DFT results

Si3Ge (P-4m2) with a substitutional S concentration of 7.5×10²⁰/cm³ (2.08% of Si lattice sites), ordered alloy, periodic array of neutral dopants, site beside 2 Si and 2 Ge, at the undoped r2SCAN lattice, site symmetry mm2, no spin-orbit coupling by LAK on r²SCAN geometries (remark: not checked against measurements; another form is close in energy, and other methods may prefer it; its carriers are neither clearly free nor bound) → VBM shift upon doping, with host-core alignment -0.102 eV, band-unfolding weight of the VBM state 95 %, S-projected weight of the valence-band edge 1.8 %, ΔEC on doping (host-core aligned) -0.086 eV, CBM spectral weight 91 %, S share of the CB edge 4.1 %
molybdenum-doped Ga2O3 in the α (R-3c) phase (Mo on 6.25% of Ga sites, 2.6×10²¹ Mo atoms per cm³), periodic array of neutral dopants, at the undoped r2SCAN lattice, no spin-orbit coupling by DFT-r2SCAN (remark: not checked against measurements) → VBM shift upon doping, with host-core alignment -0.079 eV, band-unfolding weight of the VBM state 94 %, Mo-projected weight of the valence-band edge 0.3 %, minority-spin VBM minus majority-spin VBM 0.027 eV, ΔEC on doping (host-core aligned) 0.208 eV, CBM spectral weight 94 %
anatase TiO2 (I41/amd) doped with Ta on 3.12% of the Ti sites (9.1×10²⁰ cm⁻³), periodic array of neutral dopants, at the undoped r2SCAN lattice, no spin-orbit coupling by DFT-r2SCAN (remark: not checked against measurements) → VBM shift upon doping, with host-core alignment -0.050 eV, band-unfolding weight of the VBM state 99 %, Ta-projected weight of the valence-band edge 0.1 %, ΔEC on doping (host-core aligned) 0.018 eV, CBM spectral weight 99 %, Ta share of the CB edge 1.3 %
AlP (F-43m) with C on 3.12% of the Al sites (7.6×10²⁰ cm⁻³), periodic array of neutral dopants, at the undoped r2SCAN lattice, no spin-orbit coupling by LAK on r²SCAN geometries (remark: not checked against measurements) → VBM shift upon doping, with host-core alignment 0.034 eV, band-unfolding weight of the VBM state 97 %, C-projected weight of the valence-band edge 0.4 %, minority-spin VBM minus majority-spin VBM 0.016 eV, ΔEC on doping (host-core aligned) -0.006 eV, CBM spectral weight 92 %
4H-SiC (P63mc) with Se on 2.78% of the Si sites (1.3×10²¹ cm⁻³), periodic array of neutral dopants, site beside 4 C (quasi-cubic), at the undoped r2SCAN lattice, site symmetry 3m, no spin-orbit coupling by LAK on r²SCAN geometries (remark: not checked against measurements; another form is close in energy, and other methods may prefer it) → VBM shift upon doping, with host-core alignment -0.049 eV, band-unfolding weight of the VBM state 98 %, Se-projected weight of the valence-band edge 0.5 %, ΔEC on doping (host-core aligned) -0.124 eV, CBM spectral weight 86 %, Se share of the CB edge 15 %
cubic ZnS (F-43m) with I/(I+S) = 3.12% (8.0×10²⁰ cm⁻³), periodic array of neutral dopants, at the undoped r2SCAN lattice, no spin-orbit coupling by LAK on r²SCAN geometries (remark: not checked against measurements) → VBM shift upon doping, with host-core alignment -0.025 eV, band-unfolding weight of the VBM state 98 %, I-projected weight of the valence-band edge 2.2 %, ΔEC on doping (host-core aligned) -0.027 eV, CBM spectral weight 94 %, I share of the CB edge 0.6 %
monoclinic β polymorph of Ga2O3 (C2/m) with Ga-site V doping (site fraction 4.17%, dopant density 1.6×10²¹/cm³), periodic array of neutral dopants, site beside 6 O, at the undoped r2SCAN lattice, site symmetry m, no spin-orbit coupling by HSE06 on r²SCAN geometries (remark: not checked against measurements) → VBM shift upon doping, with host-core alignment -0.008 eV, band-unfolding weight of the VBM state 99 %, V-projected weight of the valence-band edge 0.1 %, minority-spin VBM minus majority-spin VBM 0.004 eV, ΔEC on doping (host-core aligned) 0.117 eV, CBM spectral weight 98 %
cubic ZnS (F-43m) with In/(In+Zn) = 3.12% (8.0×10²⁰ cm⁻³), periodic array of neutral dopants, at the undoped r2SCAN lattice, no spin-orbit coupling by LAK on r²SCAN geometries (remark: not checked against measurements) → VBM shift upon doping, with host-core alignment 0.005 eV, band-unfolding weight of the VBM state 98 %, In-projected weight of the valence-band edge 0.4 %, minority-spin VBM minus majority-spin VBM 0.015 eV
InGaZnO4 (R3m) with Sc on 11.1% of the Ga sites (1.4×10²¹ cm⁻³), crystal with Ga and Zn in separate layers, periodic array of neutral dopants, at the undoped r2SCAN lattice, no spin-orbit coupling by LAK on r²SCAN geometries (remark: not checked against measurements) → VBM shift upon doping, with host-core alignment 0.005 eV, band-unfolding weight of the VBM state 99 %, Sc-projected weight of the valence-band edge 0.3 %, ΔEC on doping (host-core aligned) 0.130 eV, CBM spectral weight 96 %, Sc share of the CB edge 0.9 %
AlP (F-43m) with Mg on 6.25% of the Al sites (1.5×10²¹ cm⁻³), periodic array of neutral dopants, at the undoped r2SCAN lattice, no spin-orbit coupling by HSE06 on r²SCAN geometries (remark: not checked against measurements) → VBM shift upon doping, with host-core alignment 0.130 eV, band-unfolding weight of the VBM state 91 %, Mg-projected weight of the valence-band edge 1.2 %, ΔEC on doping (host-core aligned) 0.075 eV, CBM spectral weight 99 %, Mg share of the CB edge 1.1 %
2H-WS2 (space group P63/mmc) with V replacing 3.12% of the W atoms (5.7×10²⁰ cm⁻³), bulk layered crystal, periodic array of neutral dopants, at the undoped r2SCAN+rVV10 lattice, no spin-orbit coupling by LAK on r²SCAN+rVV10 geometries (remark: not checked against measurements) → VBM shift upon doping, with host-core alignment 0.079 eV, band-unfolding weight of the VBM state 97 %, V-projected weight of the valence-band edge 6.4 %, ΔEC on doping (host-core aligned) 0.031 eV, CBM spectral weight 99 %, V share of the CB edge 3.5 %
GaAlAs2 in the P-4m2 structure with 12.5% Zn occupancy of the Ga sublattice (1.4×10²¹ cm⁻³), ordered alloy, periodic array of neutral dopants, at the undoped r2SCAN lattice, no spin-orbit coupling by HSE06 on r²SCAN geometries (remark: not checked against measurements) → VBM shift upon doping, with host-core alignment 0.138 eV, band-unfolding weight of the VBM state 97 %, Zn-projected weight of the valence-band edge 3.0 %, ΔEC on doping (host-core aligned) 0.166 eV, CBM spectral weight 96 %, Zn share of the CB edge 3.2 %